First-principles data

We ran DFT-HSE06 on Cs2MoSe4 (I41/a) and found that its calculated smallest direct band-gap energy E$_g$,dir is 2.44 eV.
When AlBeNi$_4$Si$_4$ (P-3m1, No. 164) is calculated with DFT-r2SCAN, the volume per atom is 11.9 A^3/atom.